Computed values

[r2SCAN+rVV10] In4Se3 in Pnnm, no. 58, neutral indium vacancy, In-rich: defect formation energy = 0.66 eV
[r2SCAN] CaMg2Au in Cmcm, no. 63, neutral magnesium vacancy, Mg-rich: defect formation energy = 1.34 eV
[r2SCAN+rVV10] Pb2GeTeSe2 in P3m1, no. 156, neutral selenium vacancy, Se-rich: defect formation energy = 2.57 eV
[r2SCAN] Gd3InSi in I4/mcm, no. 140, neutral indium vacancy, In-rich: defect formation energy = 2.09 eV
[r2SCAN] Dy4Ti3SnO14 in R-3m, neutral O vacancy, O-rich: defect formation energy = 4.41 eV
[r2SCAN] PrCu4Ag in F-43m, no. 216, neutral copper vacancy, Cu-rich: defect formation energy = 0.87 eV
[r2SCAN+rVV10] GaSe2 in P-1, no. 2, neutral gallium vacancy, Ga-rich: defect formation energy = 1.68 eV
[r2SCAN] TiTa2C3 in Immm, no. 71, neutral carbon vacancy, C-rich: defect formation energy = 0.57 eV
[r2SCAN] half-Heusler ScNiBi, neutral nickel vacancy, Ni-rich: defect formation energy = 0.74 eV
[r2SCAN+U] Ni2Mn3O8 in C2/m, no. 12, neutral oxygen vacancy, O-rich: defect formation energy = 3.00 eV
[r2SCAN+rVV10] In3SbTe2 in Immm, no. 71, neutral tellurium vacancy, Te-rich: defect formation energy = 2.11 eV
[r2SCAN+rVV10] K2Cu2ZrTe4 in Fmm2, neutral Te vacancy, Te-rich: defect formation energy = 3.02 eV
[r2SCAN] CaGaN in P4/nmm, no. 129, neutral nitrogen vacancy, N-rich: defect formation energy = 1.42 eV
[r2SCAN] Sr3LaMn2O8 in Amm2, no. 38, neutral oxygen vacancy, O-rich: defect formation energy = 3.97 eV
[r2SCAN+rVV10] sudovikovite (PtSe2), neutral selenium vacancy, Se-rich: defect formation energy = 2.14 eV
[r2SCAN+rVV10] AgCuZnSiTe4 in I-4, neutral Zn vacancy, Zn-rich: defect formation energy = 1.31 eV